MFM capacitor at V = 0 (film: Pca21 Hf0.5Zr0.5O2 (001), both electrodes: TiN (111) with N termination), 8 cation layers thick, ordered alloy, rock-salt TiN strained to match the film, abrupt interfaces, single domain, polarization referenced to cubic fluorite, 1/2 extra O per outermost cation at the top interface, polarization pointing toward that interface by r2SCAN+rVV10 (remark: not checked against measurements) => bulk value of the average out-of-plane cation–anion polar shift 0.29 Å